Within CCSD(T)//ωB97X-D3(BJ), electron-impact ion-pair formation from gas-phase SnH$_2$(CO) giving SnH(CO)⁺ and H⁻ (remark: not checked against measurements) is found to have a thermodynamic threshold energy at 0 K of 8.89 eV. Within ωB97M-V//ωB97X-D3(BJ), the gas-phase dissociative electron attachment e⁻ + Bi(OtBu) → Bi + OtBu⁻ (remark: not checked against measurements) is found to have a thermodynamic threshold energy at 0 K of 0.54 eV. the gas-phase dissociative electron attachment e⁻ + Rh(C5Me5)(C2H4) → Rh(C5Me5)⁻ + C2H4 was studied in r2SCAN-D4//ωB97X-D3(BJ) (remark: not checked against measurements), where its thermodynamic threshold energy at 0 K equals 1.53 eV. Within r2SCAN-D4//ωB97X-D3(BJ), the gas-phase DI process e⁻ + SiF$_3$(OCH$_2$CF$_3$) → 2e⁻ + SiF$_3$⁺ + OCH$_2$CF$_3$ (remark: not checked against measurements) is found to have a thermodynamic threshold energy at 0 K of 14.30 eV. Within PBE0-D3(BJ)//ωB97X-D3(BJ), the gas-phase dissociative ionization e⁻ + Ni(acac)2 → Ni(acac) + acac⁺ (rearranged) + 2 e⁻ (acac: acetylacetonato) (remark: not checked against measurements; a ground state's spin is unsure) is found to have a thermodynamic threshold energy at 0 K of 12.11 eV. Within r2SCAN-D4//ωB97X-D3(BJ), the reaction SF$_2$Cl(g) + e⁻ → SF$_2$(g) + Cl⁻(g) (remark: not checked against measurements) is found to have a thermodynamic threshold energy at 0 K of -1.99 eV. the gas-phase dissociative ionization e⁻ + SiCl2(NMe2) → SiCl(NMe2) + Cl⁺ + 2 e⁻ was studied in r2SCAN-D4//ωB97X-D3(BJ) (remark: not checked against measurements), where its thermodynamic threshold energy at 0 K equals 15.98 eV. Within r2SCAN-D4//ωB97X-D3(BJ), electron-impact ion-pair formation from gas-phase SiHBr$_2$ giving SiBr$_2$⁺ and H⁻ (remark: not checked against measurements) is found to have a thermodynamic threshold energy at 0 K of 10.53 eV. the gas-phase ion-pair formation e⁻ + ZnCpEt → ZnCp⁻ + C2H5⁺ + e⁻ was studied in ωB97M-V//ωB97X-D3(BJ) (remark: not checked against measurements), where its thermodynamic threshold energy at 0 K equals 9.01 eV. the gas-phase dissociative ionization e⁻ + AlH3(NCMe) → AlH2(NCMe)⁺ + H + 2 e⁻ (NCMe: acetonitrile) was studied in ωB97M-V//ωB97X-D3(BJ) (remark: not checked against measurements), where its thermodynamic threshold energy at 0 K equals 8.79 eV. Within B2GP-PLYP-D3(BJ)//ωB97X-D3(BJ), the gas-phase dissociative ionization e⁻ + ZrCl3(OMe) → ZrCl2(OMe)⁺ + Cl + 2 e⁻ (remark: not checked against measurements) is found to have a thermodynamic threshold energy at 0 K of 12.14 eV. Within r2SCAN-D4//ωB97X-D3(BJ), the gas-phase ion-pair formation e⁻ + Al(CH2Ph)Cl2 → Al(CH2Ph)Cl⁺ (rearranged) + Cl⁻ + e⁻ (remark: not checked against measurements) is found to have a thermodynamic threshold energy at 0 K of 7.86 eV. the gas-phase DI process e⁻ + Ge(NH$_2$)$_4$ → 2e⁻ + Ge(NH$_2$)$_3$⁺ + NH$_2$ was studied in B2GP-PLYP-D3(BJ)//ωB97X-D3(BJ) (remark: not checked against measurements), where its thermodynamic threshold energy at 0 K equals 9.77 eV. the gas-phase dissociative electron attachment e⁻ + Si(iBu)F3 → Si(iBu)F2 + F⁻ was studied in r2SCAN-D4//ωB97X-D3(BJ) (remark: not checked against measurements), where its thermodynamic threshold energy at 0 K equals 3.60 eV. the reaction RuH$_2$F(g) + e⁻ → RuH$_2$(g) + F⁻(g) was studied in PBE0-D3(BJ)//ωB97X-D3(BJ) (remark: not checked against measurements; a species has a lower, rearranged form), where its thermodynamic threshold energy at 0 K equals 0.84 eV. dissociative electron attachment to gas-phase SiCl$_2$(THF) yielding SiCl$_2$⁻ and tetrahydrofuran (thf: tetrahydrofuran) was studied in B2GP-PLYP-D3(BJ)//ωB97X-D3(BJ) (remark: not checked against measurements), where its thermodynamic threshold energy at 0 K equals -0.32 eV. the process OsOF(g) + e⁻ → OsF(g) + O⁺(g) + 2e⁻ was studied in PBE0-D3(BJ)//ωB97X-D3(BJ) (remark: not checked against measurements; includes a large, rough spin-orbit shift), where its thermodynamic threshold energy at 0 K equals 19.68 eV. the gas-phase dissociative electron attachment e⁻ + Cu(dmap)2 → Cu(dmap) + dmap⁻ (dmap: 1-dimethylamino-2-propoxo) was studied in B2GP-PLYP-D3(BJ)//ωB97X-D3(BJ) (remark: not checked against measurements), where its thermodynamic threshold energy at 0 K equals 1.44 eV. electron-impact ion-pair formation from gas-phase ZrF$_2$(OH) giving ZrF(OH)⁺ and F⁻ was studied in CCSD(T)//ωB97X-D3(BJ) (remark: not checked against measurements), where its thermodynamic threshold energy at 0 K equals 10.33 eV. Within PBE0-D3(BJ)//ωB97X-D3(BJ), the gas-phase dissociative electron attachment e⁻ + SiMe3(CF3) → SiMe2(CF3)⁻ + CH3 (remark: not checked against measurements) is found to have a thermodynamic threshold energy at 0 K of 2.30 eV. the gas-phase dissociative ionization e⁻ + Te(SiMe3)Cl → TeCl⁺ + SiMe3 + 2 e⁻ was studied in PBE0-D3(BJ)//ωB97X-D3(BJ) (remark: not checked against measurements), where its thermodynamic threshold energy at 0 K equals 11.67 eV. Within CCSD(T)//ωB97X-D3(BJ), the ionizing electron–SiF(NH$_3$) collision producing SiF + NH$_3$⁺ + 2e in the gas phase (remark: not checked against measurements) is found to have a thermodynamic threshold energy at 0 K of 10.86 eV. Within ωB97M-V//ωB97X-D3(BJ), dissociative electron attachment to gas-phase AsCl$_2$ yielding AsCl⁻ + Cl (remark: not checked against measurements) is found to have a thermodynamic threshold energy at 0 K of 1.86 eV. Within ωB97M-V//ωB97X-D3(BJ), the gas-phase dissociative electron attachment e⁻ + toluene → Ph + CH3⁻ (remark: not checked against measurements) is found to have a thermodynamic threshold energy at 0 K of 4.37 eV. the gas-phase ion-pair formation e⁻ + SiF2(NMe2) → SiF(NMe2)⁺ + F⁻ + e⁻ was studied in r2SCAN-D4//ωB97X-D3(BJ) (remark: not checked against measurements), where its thermodynamic threshold energy at 0 K equals 10.04 eV. the GaBr$_2$⁺ + Cl + 2e⁻ channel in electron ionization of gaseous GaClBr$_2$ was studied in CCSD(T)//ωB97X-D3(BJ) (remark: not checked against measurements), where its thermodynamic threshold energy at 0 K equals 11.88 eV. Within ωB97M-V//ωB97X-D3(BJ), the gas-phase dissociative electron attachment e⁻ + InMe2(OCH2CF3) → InMe(OCH2CF3) + CH3⁻ (remark: not checked against measurements) is found to have a thermodynamic threshold energy at 0 K of 2.69 eV. the gas-phase dissociative ionization e⁻ + SiHClBr → SiClBr + H⁺ + 2 e⁻ was studied in r2SCAN-D4//ωB97X-D3(BJ) (remark: not checked against measurements), where its thermodynamic threshold energy at 0 K equals 15.82 eV. the gas-phase dissociative electron attachment e⁻ + BH(OEt) → B(OEt) + H⁻ was studied in CCSD(T)//ωB97X-D3(BJ) (remark: not checked against measurements), where its thermodynamic threshold energy at 0 K equals 1.57 eV. the gas-phase ion-pair formation e⁻ + CH2NH2 → CH2=NH⁺ + H⁻ + e⁻ (parent molecule: aminomethyl radical) was studied in CCSD(T)//ωB97X-D3(BJ) (remark: not checked against measurements), where its thermodynamic threshold energy at 0 K equals 10.72 eV. Within CCSD(T)//ωB97X-D3(BJ), the gas-phase dissociative electron attachment e⁻ + OsMe4 → OsMe3 + CH3⁻ (remark: not checked against measurements) is found to have a thermodynamic threshold energy at 0 K of 2.92 eV. Within B2GP-PLYP-D3(BJ)//ωB97X-D3(BJ), the process SiHI(g) + e⁻ → SiH(g) + I⁺(g) + 2e⁻ (remark: not checked against measurements) is found to have a thermodynamic threshold energy at 0 K of 13.25 eV.